| Formula | Symmetry | Case | Theory | Remark | Result | experiment |
|---|---|---|---|---|---|---|
| LiMg5 | P-62m | - | GGA-PBE | - | electronic density of states near the Fermi level (within about 0.4 eV) 0.363 states/eV per atom; direction-averaged Drude plasma frequency 6.172 eV; Drude ħω_p (ab-plane component) 5.982 eV; ⟨ρλ⟩ (orientational average) 12.46 10⁻¹⁶ Ω m²; in-plane ρλ product 13.31 10⁻¹⁶ Ω m²; mixing energy relative to Mg and Li in the P63/mmc structure -29.33 meV atom⁻¹ | - |
| (110) chalcopyrite lithium selenogallate surface | - | film 4.2 angstroms in thickness | MACE-MPA-0 (machine-learned potential) | - | γ_surf 0.3 J/m² | - |
| Ga3P2As | Imm2 | (010) surface, 17.8 Å film | GGA-PBE | - | valence band maximum below the vacuum level 5.1 eV | - |
| TiSnS2Se2 | P3m1 | - | r2SCAN+D3(BJ) | - | a-axis length 3.626 Å; c 12.02 Å | - |
| ordered Sn0.125Si0.875 | P3m1 | - | GGA-PBEsol | - | electronic density of states near the Fermi level (within about 0.4 eV) 0.094 states/eV per atom | - |
| Cd6SeS2Te3 | P31m | - | GGA-PBEsol | - | ΔE_f -0.5 eV atom⁻¹ | - |
| zinc-blende GaSb | F-43m | - | GGA-PBE | doubtful: the gap is so narrow that the bands may be crossed or inverted | theoretical lowest direct band-gap energy E_dir 0.095 eV | band gap = 0.73 eV (zinc blende, 300 K, direct) |
| Pt6Si2Ge | P-6 | - | GGA-PBE | doubtful: the cell and its end members may not have kept one structure | mixing energy relative to Pt2Ge and Pt2Si in the P-62m structure -7.817 meV atom⁻¹ | - |